Calculated properties

[r²SCAN+rVV10] C26H24N2O10S2Zn (P-1): electron occupation of the 2p subshell per carbon atom = 2.7, mean energy of the filled carbon 2p states measured from the valence band edge = -5.07 eV, electron occupation of the 2p subshell per oxygen atom = 4.7, mean energy of the filled oxygen 2p states measured from the valence band edge = -3.38 eV, electron occupation of the 3p subshell per sulfur atom = 2.7, mean energy of the filled sulfur 3p states measured from the valence band edge = -4.37 eV
[r2SCAN] ErPtZn (Pnma): D(E_F) = 0.43 per eV per atom
[r²SCAN+rVV10] C2H6AlCl3Te (Pbcm): E_hull = 75 meV per atom, cohesive energy = 3.69 eV/atom, mass density = 2.33 g/cm³, formation enthalpy with spin-orbit coupling = -0.643 eV/atom
[r2SCAN] Ca3Pd2As4 (C2/m): Pd–As nearest-neighbor distance = 2.41 Å, Ca–Pd nearest-neighbor distance = 3.09 Å, Ca–As nearest-neighbor distance = 3.12 Å
[r2SCAN] Y3BO6 (Cmc21): E_hull = 76 meV per atom, cohesive energy = 7.11 eV/atom, mass density = 5.10 g/cm³
[r2SCAN] AsAuFLa (P4/nmm): La–F nearest-neighbor distance = 2.61 Å, Au–As nearest-neighbor distance = 2.74 Å
[r²SCAN+rVV10] GeI6ScTl (P312): average Tl Bader charge = 0.62 e, average Sc Bader charge = 1.80 e, average Ge Bader charge = 0.78 e, average I Bader charge = -0.53 e
[r2SCAN] Ge3La3Rh2 (Cmcm): partial DOS of La 5d states at E_F per eV and La atom = 0.55, partial DOS of La 4f states at E_F per eV and La atom = 0.080, partial DOS of Rh 4d states at E_F per eV and Rh atom = 0.51, partial DOS of Ge 4s states at E_F per eV and Ge atom = 0.025, partial DOS of Ge 4p states at E_F per eV and Ge atom = 0.50
[r2SCAN] C6IrK3N6 (Pbcn): mass density = 2.56 g/cm³
[r2SCAN] Au2Sn4Sr3 (C2/m): Au–Sn nearest-neighbor distance = 2.74 Å, Sr–Sn nearest-neighbor distance = 3.36 Å
[r2SCAN] Sc7Cl10 (C2/m): rigidity modulus = 13.4 GPa, modulus of elasticity in tension = 32.6 GPa, Poisson's coefficient ν = 0.22, mass density = 2.67 g/cm³, inverse volume compressibility = 16.0 GPa, A_U = 2.4
[r2SCAN] AuCo2S4 (Fd-3m): stiffness coefficient c11 = 170 GPa, stiffness coefficient c12 = 99.4 GPa, stiffness coefficient c44 = 39.4 GPa